DFT results

[LDA] Zr2PtGe, (010) slab, around 8 Å in thickness, indices relative to the ordered structure's axes: workfunction = 3.77 eV
[HSE12s] IrNiCu2 in P4mm, (110) surface, 9.2 Å film: workfunction = 4.81 eV
[HSE06] trigonal Pd2NiSb6 in P-31m, #162, (10-10) face, 5.7 Å thick film: workfunction = 4.47 eV
[HSEsol] Co2Ni3 in I4/mmm, (110) surface, 6.9 Å film (remark: doubtful: the run may have ended in a false, metastable or unconverged electronic or spin state): workfunction = 4.44 eV
[r2SCAN] Zr2ZnAl in I4/mmm, (100) surface, 4.3 Å film: workfunction = 3.55 eV
[r²SCAN+SOC] rhombohedral RhPt3 in R-3m, #166, (11-20) face, 12.4 Å thick film: workfunction = 5.12 eV
[PBEsol] trigonal Y3ZnGa2 in P-3m1, #164, (10-10) face, 12.9 Å thick film: workfunction = 3.36 eV
[TASK] tetragonal YFeCrSi2 in I-4m2, #119, (1 0 0) face, 7.7 Å thick film (remark: doubtful): workfunction = 3.90 eV
[r²SCAN+rVV10] hexagonal YNi6Ge6 in P6/mmm, #191, (10-11) face, 7.7 Å thick film: workfunction = 4.72 eV
[LDA] tetragonal Ti5Rh4Pt in P4/mmm, #123, (1 1 0) face, 4.1 Å thick film: workfunction = 3.99 eV
[HISS] NiCu2Al2 in Cm, (010) surface, 5.3 Å film: workfunction = 4.42 eV
[PBEsol] orthorhombic V4Pd in Fmmm, #69, (0 1 0) face, 4.2 Å thick film: workfunction = 4.77 eV
[LDA] trigonal Co2Si3 in P-3m1, #164, (0001) face, 9.3 Å thick film (remark: doubtful: a missing or small moment may come from starting with too little spin, or none): workfunction = 4.80 eV
[PBEsol] ordered W0.2Mo0.8S0.8Se1.2, bromine atom occupying a selenium lattice site (site 1 of 6) in a sheet, 1 out of 12 (remark: doubtful): workfunction = 4.20 eV
[HSE12s] Pt2Ag3 in R-3m, (10-11) surface, 4.8 Å film (remark: doubtful): workfunction = 4.92 eV
[r2SCAN] tetragonal Mo4BSi in P4/mcc, #124, (1 0 1) face, 5.5 Å thick film: workfunction = 4.17 eV
[TPSS] InSbSe3, Hg substituting for In in a sheet, 1 in 4 (remark: doubtful): workfunction = 5.38 eV
[HSE06] monoclinic Pd2Ag5 in C2/c, #15, (0 0 1) face, 7.3 Å thick film: workfunction = 4.28 eV
[PBEsol] orthorhombic LaY2RhPd2Sn3 in Amm2, #38, (0 1 0) face, 19.4 Å thick film: workfunction = 3.34 eV
[SOGGA] trigonal NbV5 in P-3m1, #164, (10-10) face, 11.1 Å thick film: workfunction = 3.85 eV
[r2SCAN] Zr5In3, (110) slab, film thickness ca. 8 Å, Miller indices {101} in the underlying tetragonal lattice, Ga substitution at the outermost In positions: workfunction = 3.99 eV
[PBEsol] tetragonal TaNi2Al5 in I4/mmm, #139, (1 0 0) face, 3.9 Å thick film: workfunction = 4.44 eV
[MS-B86bl] YbCuSb2, (100) slab, ~13 Å thick, outermost Yb replaced by Lu: workfunction = 4.03 eV
[PBEsol] Mg3PtAl3Ge2 in P-62m, (10-10) surface, 17.5 Å film: workfunction = 3.91 eV